crystal & space group & theory & maximum local magnetic moment [Bohr magnetons] & Js [T] & abs(P(EF)) [%] & energy of the lowest non-ferromagnetic order relative to the ferromagnetic state [meV per magnetic atom] \\
\hline
MnTi3S8 & R-3m & r²SCAN+rVV10 & 2.92 & 0.00 & 0.00 & -14 \\